PBEsol on r2SCAN geometries run on MoC (space group P-6m2, No. 187), Li impurity, rich limits set by the pure elements or spontaneous vacancies, ignoring other compounds (remark: the same calculation in r2SCAN missed its lab check) finished: equilibrium activation energy for diffusion by the Mo vacancy mechanism, relative to its most stable site (Mo-rich limit) = 10.07 eV, equilibrium activation energy for diffusion by the Mo vacancy mechanism, relative to its most stable site (C-rich limit) = 9.17 eV
optB86b-vdW on r2SCAN geometries run on MoP (space group P-6m2), dissolved Re, rich limits set by the pure elements or spontaneous vacancies, ignoring other compounds (remark: the same calculation in r2SCAN missed its lab check) finished: equilibrium activation energy for diffusion by the Mo vacancy mechanism, relative to its most stable site (Mo-rich limit) = 6.07 eV, equilibrium activation energy for diffusion by the Mo vacancy mechanism, relative to its most stable site (P-rich limit) = 4.69 eV
r2SCAN meta-GGA run on Mo3Si (space group Pm-3n, No. 223), Ni impurity, rich limits set by the pure elements or spontaneous vacancies, ignoring other compounds (remark: this method missed its lab check; this route is in doubt) finished: equilibrium activation energy for diffusion by the Mo vacancy mechanism, relative to its most stable site (Mo-rich limit) = 5.37 eV, equilibrium activation energy for diffusion by the Mo vacancy mechanism, relative to its most stable site (Si-rich limit) = 3.50 eV
optB86b-vdW on r2SCAN geometries run on Mo2C (space group Pbcn), dissolved Pd, rich limits set by the pure elements or spontaneous vacancies, ignoring other compounds (remark: the same calculation in r2SCAN missed its lab check) finished: equilibrium activation energy for diffusion by the Mo vacancy mechanism, relative to its most stable site (Mo-rich limit) = 5.19 eV, equilibrium activation energy for diffusion by the Mo vacancy mechanism, relative to its most stable site (C-rich limit) = 4.91 eV